Calculated properties

| Crystal | Symmetry | Case | experimental value | Method | Remark | Result |
|---|---|---|---|---|---|---|
| SrB2Te4 | Cccm, No. 66 | - | - | HSE06 | - | computed band gap 1.0 eV |
| MgAg2Al2 | C2/m, No. 12 | +3.6% isotropic strain within the (001) plane | - | r²SCAN | - | density of states within about 0.2 eV of the Fermi level 0.224 states/eV per atom; mean in-plane stress, positive in tension 3.986 GPa |
| Au2Ga2Te3Se | C2 | - | - | PBEsol | - | elastic Debye temperature 181.5 K |
| LiBrF6 | R-3m | - | - | HSE06 | - | mean distance to the nearest neighbour 1.899 Å; lattice constant c 5.497 Å |
| MnRu | P4/mmm | - | - | LDA | - | net magnetic moment 0.0 μB per atom |
| ordered Mg0.25Zn0.75S | Pm, No. 6 | - | - | r2SCAN+D3(BJ)-ATM | - | lowest optical phonon at the zone centre (negative if imaginary) 68.23 cm⁻¹; mean electronic relative permittivity 4.946; long-wavelength refractive index (mean over directions) 2.224 |
| Tl2HSBr | P21/m | - | - | r²SCAN | - | volume 27 Å³ per atom |
| CaZrBi2 | R-3m, No. 166 | +1.2% [1-100] uniaxial strain | - | r²SCAN | - | density of states within about 0.2 eV of the Fermi level 0.216 states/eV per atom; mean Fermi velocity 5.503 10⁵ m/s; energy relative to the unstrained cell 0.799 meV/atom; uniaxial stress, positive in tension 0.715 GPa |
| TlF | P4/nmm, No. 129 | - | - | r2SCAN+rVV10 | - | lowest optical phonon at the zone centre (negative if imaginary) 38.32 cm⁻¹ |
| RuCuGa2 | P4/mmm, No. 123 | - | - | r²SCAN | - | density of states within about 0.2 eV of the Fermi level 0.428 states/eV per atom; mean Fermi velocity 6.046 10⁵ m/s; elastic constant C11 278.4 GPa; elastic constant C12 95.99 GPa; elastic constant C13 148.5 GPa; elastic constant C33 243.4 GPa |
| MgCd2S3 | Immm, No. 71 | shear strain of +1.5% between the [010] and [001] directions | - | PBEsol | - | energy relative to the unstrained cell 0.509 meV/atom; shear stress 0.568 GPa |
| In4AlSb3P2 | Cm | +1% biaxial strain in the (001) plane, other dimensions held | - | r2SCAN+D4 | - | energy relative to the unstrained cell 2.293 meV/atom; mean in-plane stress, positive in tension 1.214 GPa |
| body-centered cubic SF6 | - | under 4 GPa pressure | - | r2SCAN+D3(BJ) | - | lowest optical phonon at the zone centre (negative if imaginary) -76.04 cm⁻¹ |
| GaAlN2 | R3m | +1% biaxial strain in the (0001) plane | - | PBEsol | - | energy relative to the unstrained cell 3.026 meV/atom; mean in-plane stress, positive in tension 4.508 GPa |
| Ba2RuRhGe2 | P-4m2 | - | - | PBEsol | without LO-TO splitting | highest zone-center phonon frequency 256 cm⁻¹ |
| ordered In0.25Ga0.25Al0.5P | P-4m2, No. 115 | - | - | r²SCAN | - | formation energy -0.6 eV per atom |
| Mg6La4LiAg | Fmm2, No. 42 | - | - | PBEsol | - | density of states within about 0.4 eV of the Fermi level 0.820 states/eV per atom; shear modulus (Hill average) 20.78 GPa; Young's modulus (Hill average) 52.44 GPa; Poisson's ratio (Hill average) 0.262; longitudinal speed of sound in a polycrystal 3.863 km/s; transverse speed of sound in a polycrystal 2.195 km/s |
| ordered Hg0.2Mg0.8Se0.4Te0.6 | R3m, No. 160 | - | - | r²SCAN | without LO-TO splitting | highest zone-center phonon frequency 297 cm⁻¹ |
| HfOs4Pt | F-43m, No. 216 | - | - | PBEsol | without LO-TO splitting | highest zone-center phonon frequency 267 cm⁻¹ |
| Al3Zn2Sn | P4/mmm, No. 123 | - | - | PET-MAD-S 1.6 (machine-learned potential) | - | elastic constant C44 9.83 GPa; Poisson's ratio (Hill average) 0.394; longitudinal speed of sound in a polycrystal 4.134 km/s; transverse speed of sound in a polycrystal 1.728 km/s; elastic Debye temperature 224.2 K |
| MgSiO3 | Ibam, No. 72 | shear strain of +1.12% between the [001] and [010] directions | - | r²SCAN | - | mean distance to the nearest neighbour 1.681 Å; shortest distance from Si to its first shell of neighbours 1.614 Å; longest distance from Si to its first shell of neighbours 1.633 Å |
| Ta2Nb2CN | P3m1, No. 156 | -2% isotropic strain within the (11-20) plane | - | PBEsol | - | computed band gap 0.0 eV |
| Hg3CdSSe3 | R3m | - | - | PBEsol | - | volume 22 Å³ per atom |
| HfS3 | P21/m | +3% uniaxial strain along [010] | unstrained HfS3 (ZrSe3 type, P21/m): optical gap = 2.8 eV (optical absorption) | r2SCAN+D3(BJ) | - | computed band gap 1.6 eV |